First-principles data

When Hf2NbTe2 in I4/mmm is calculated with r2SCAN+D4, the mass density is 9.61 g/cm³, the decomposition energy (negative if stable) is -37 meV/atom and the Fermi-level density of states is 0.43 per eV per atom.

We ran PBE on PdCs2O2 in Immm, orthorhombic and found that its mass density is 6.38 g/cm³, its decomposition energy (negative if stable) is 79 meV/atom and its cohesive energy is 3.15 eV/atom.

When Zn2CoSe3·8H2O in P2_1, monoclinic is calculated with r2SCAN+rVV10, the mass density is 2.68 g/cm³, the decomposition energy (negative if stable) is 24 meV/atom and the cohesive energy is 3.51 eV/atom.

When Li3Mg2IrO6 in C2/m is calculated with r²SCAN, the mass density is 5.40 g/cm³, the decomposition energy (negative if stable) is 12 meV/atom and the cohesive energy is 4.78 eV/atom.

When Fe2O3 in Cm, monoclinic is calculated with r2SCAN+U, the mass density is 4.76 g/cm³. Measurements on Fe2O3 (hematite, R-3c) find a density of 5.26 g/cm³ (from specific gravity).

We ran r²SCAN on FeWP in Pnma, orthorhombic and found that its mass density is 12.61 g/cm³, its decomposition energy (negative if stable) is 25 meV/atom, its cohesive energy is 5.62 eV/atom and its Fermi-level density of states is 0.59 per eV per atom.

When RuK2Cl6 in I4/mmm, tetragonal is calculated with r2SCAN+rVV10, the mass density is 2.90 g/cm³, the decomposition energy (negative if stable) is -73 meV/atom and the cohesive energy is 3.37 eV/atom. Measurements on RuK2Cl6 (Fm-3m) find a density of 2.782 g/cm³.

We ran r²SCAN on Cu8Cs3Se6 in C2/m, monoclinic and found that its mass density is 5.99 g/cm³, its decomposition energy (negative if stable) is 17 meV/atom, its cohesive energy is 3.41 eV/atom and its Fermi-level density of states is 0.32 per eV per atom.

When P4Se3S3Br6 in R3, rhombohedral is calculated with r2SCAN+D4, the mass density is 2.93 g/cm³ and the decomposition energy (negative if stable) is 23 meV/atom.

When BSe in P6_3/mmc, hexagonal is calculated with r²SCAN, the mass density is 4.35 g/cm³ and the cohesive energy is 4.56 eV/atom.

We ran r2SCAN+U on Ni3(OH)2F4 in Pmn21 and found that its mass density is 4.65 g/cm³ and its decomposition energy (negative if stable) is -2 meV/atom.

When Fe2CuNaO4 in P2_1, monoclinic is calculated with r²SCAN, the mass density is 4.41 g/cm³, the decomposition energy (negative if stable) is 57 meV/atom and the cohesive energy is 4.67 eV/atom.

When LiMnTe2O6 in P2_1/c, monoclinic is calculated with PBE, the mass density is 5.36 g/cm³, the decomposition energy (negative if stable) is 73 meV/atom and the cohesive energy is 4.22 eV/atom.

We ran r²SCAN on Sr2ScOsO6 in I4/m and found that its mass density is 6.58 g/cm³, its decomposition energy (negative if stable) is 14 meV/atom and its cohesive energy is 6.06 eV/atom.

When RbGeI3 in Pm-3m is calculated with r2SCAN+rVV10, the mass density is 4.47 g/cm³, the decomposition energy (negative if stable) is 41 meV/atom and the cohesive energy is 2.70 eV/atom.

When GaClF2 in C2/m, monoclinic is calculated with r2SCAN+rVV10, the mass density is 3.72 g/cm³, the decomposition energy (negative if stable) is 50 meV/atom and the cohesive energy is 3.86 eV/atom.